cubic OsBe (space group Pm-3m) / r²SCAN / magnetic moment: 0.00 Bohr magnetons per atom
orthorhombic WCoSi (space group Cmcm) / r2SCAN+rVV10 / magnetic moment: 0.00 Bohr magnetons per atom
orthorhombic KFe2S3 (space group Cmcm) / PBE / magnetic moment: 0.00 Bohr magnetons per atom
monoclinic Ni3V2S6 (space group C2/m) / r²SCAN / magnetic moment: 0.00 Bohr magnetons per atom